[r²SCAN+rVV10] Ca2TeI2 (space group #166): calculated least direct gap = 3.66 eV
[r²SCAN ΔSCF with a full core hole] H2N–Si–Si–CH3 surface dimer: N 1s shift = 0.04 eV, Si 2p shift of the left atom = 0.57 eV, Si 2p shift of the right atom = 0.25 eV
[r²SCAN+rVV10] Ba3BO3P (11-20) surface (space group #194): ionization potential = 2.7 eV
[DFT (r2SCAN)] YBi2MnO8 (space group C2/m): volume = 14 Å³ per atom
[VASP (PBEsol)] zinc-doped GaAs (10^20.56 cm⁻³) codoped with tellurium (10^20.1 cm⁻³) and grown at T = 1000 °C with anion share 0.6: log10 of the holes per cm³ = 20.38, log10 of the compensating charge per cm³ = 19.63, log10 of the solubility per cm³ = 17.33, supersaturation = -0.159 eV
[hybrid DFT (HSE06)] HfCu2Cl6 (space group #147): calculated band gap = 3.5 eV
[r²SCAN+rVV10, averaged at 300 K] InNaGeO4 (space group #62): mean hole mass = 3.81 mₑ
[VASP (PBE, half hole)] H–Si–NH–Si–OCH3 surface dimer under −1% strain: O 1s shift = 0.15 eV, Si 2p shift of the left atom = 0.86 eV
[DFT (r2SCAN)] GaTaNi2 (111) surface (space group #225), spin-unpolarized: work function = 4.9 eV
[DFT (r2SCAN)] RhPtGe (space group Pnma), (010) surface: surface energy = 1.7 J/m²
[r²SCAN+rVV10] BaNaSb (space group #189): net moment = 0.0 μB per atom
[DFT (r2SCAN)] MgBa2Ge2 (space group #127): density = 4.73 g/cm³, energy above competing phases = 196 meV/atom, cohesive energy = 3.19 eV/atom, states at Fermi level = 0.65 per eV per atom
[r²SCAN, with faces that a learned potential relaxed and DFT didn't] LuSF (space group #87): formation energy of a 5 nm particle, from slabs that a learned potential relaxed and DFT didn't = -3.039 eV per atom
[DFT (r2SCAN)] RhTmSi3 (space group #107), interstitial H (remark: 4f moments left out): binding energy of one added H atom = -0.73 eV, volume that one added H atom takes up = 4.9 Å³, change of the cell's net moment with one H atom added = 0.00 μB
[PET-MAD corrected by r²SCAN, by classical dynamics] NaPTeO5 (space group P-1) (remark: an upper limit): log10 of Na's tracer diffusion coefficient (or its upper limit) at 600 K with 2% of its sites empty, in dynamics under a potential corrected by DFT = -7.71 cm²/s, log ionic conductivity of Na (or its upper limit) at 600 K with 2% of its sites empty = -3.28 log₁₀ of S/cm
[HSE (33% exact exchange) defect energies in mass action] SnSe:Na (N_Na = 10^20.2 cm⁻³, T_growth = 700 °C, anion share = 0.6) (remark: in holes, at the solubility limit): log10 of the doping limit per cm³ = 20.07